* perfect bulk crystal of RuAl with the CsCl-type structure, pulled normal to (111) at 0 K with the lateral lattice held and no shear, in its smallest cell, which allows no slip, tension positive: r2SCAN normal stress under 31.5% tensile strain 33.3 GPa, normal stress under 33% tensile strain 33.3 GPa, normal stress under 36% tensile strain 33.1 GPa, normal stress under 39% tensile strain 32.9 GPa
* protolysis reaction ReF6(g) + (CH3)2NNH2(g) → Re(CH3N(CH3)NH)F5(g) + HF(g): PBE0-D3(BJ)//ωB97X-D3(BJ) (remark: the same calculation in ωB97M-V missed its lab check on activation energies; strong spin-orbit coupling is left out) ΔH‡(298 K) relative to separated reactants on the doublet surface -24.6 kJ/mol
* freestanding 6-cation-layer (100) slab cleaved from bulk C2/m β-Ga2O3, indexed on a 12.2 × 3.0 × 5.8 Å cell, 2×1 cell, bare, doped with 1 Sc for Ga per 35 Å² cell, dopants in the outermost cation layer: PBEsol on r2SCAN+rVV10 geometries (remark: not checked against measurements) solution energy (taking up bixbyite Sc2O3 and giving off β-Ga2O3) 0.155 eV per Sc, change in vacuum-level offset upon doping (face nearer the dopants minus far face) -0.31 eV
* copper [Fm-3m], substrate-free layer, 1.14 nm thick, parallel to the (110) plane, 9 atomic layers, with 5.5 H atoms/nm² adsorbed in an ordered layer on the top face: PBEsol on rescaled r2SCAN geometries (remark: not checked against measurements) adsorption energy per H atom relative to ½ H2 (negative = bound, no ZPE) -0.24 eV